a freestanding (101)-oriented tetragonal HfO2 (P42/nmc) thin film with a thickness of 5 cation layers (2 O removed from each face of the 45 Å² slab cell with 2 F added for each one, indexed using cell edges of 3.6, 3.6 and 5.2 Å) was studied in LDA on r²SCAN+rVV10 geometries (remark: not checked against measurements), where its energy of the crystal that it was cut from relative to the bulk monoclinic (P21/c) phase equals 114.6 meV per cation.